First-principles data

Compound; Space group; Functional; Basal-plane hole effective mass [m_e]; mh* (∥ c) [m_e]
rhombohedral AgAsP₂Se₆; #148; r2SCAN+rVV10; 1.7; 1.2